r2SCAN meta-GGA predicts that Sn_Al at the Σ3 (112)[11̄0] STGB in CsCl-type IrAl (substituting for Al 1.3 Å from the boundary plane, one solute atom per 0.88 nm²) (remark: not checked against measurements) has a solute binding energy relative to a substitutional site in bulk IrAl, negative if bound of -0.86 eV.